2H-phase MoS2 (P63/mmc) with 2% Zr-for-Mo substitution (dopant concentration 3.7×10²⁰ cm⁻³), bulk layered material, ordered neutral dopants, lattice constants fixed at pristine r2SCAN+rVV10 values, SOC neglected
functional: r²SCAN on r²SCAN+rVV10 geometries
remark: not checked against measurements; its carriers just fill a band of the ordered array, and might be free in a random alloy
energy of the conduction valley at K relative to the band edge (undoped host): 0.064 eV
change on doping in the energy of the conduction valley at K relative to the band edge: 0.007 eV